Crystal  Space group  Case  Method  Remark  Work function φ [eV]
ZrNiAuAl  P-3m1  (10-10) surface, 3.7 Å film  HSE06  -  3.71
HfZrV2Se8  C2/m  sheet, 1 layer  HSE06+D3(BJ)  doubtful: this k-mesh is coarse for a metal  6.06